First-principles data

[r2SCAN] LaMg8 in I4/mmm: cell volume per atom = 24.7 Å3/atom
[r²SCAN+rVV10] Rb2Na(11-21) in P6_3/mmc, No. 194 (remark: perhaps lowered by a distortion): surface energy per unit area = 0.10 J m⁻²
[r2SCAN] LiTa3Os4(1 1 6) in I4/mmm, No. 139: surface energy per unit area = 3.25 J m⁻²
[r²SCAN+rVV10] Sr2TeS in R-3m, No. 166: modulus of elasticity in shear = 29 GPa, elastic modulus = 70 GPa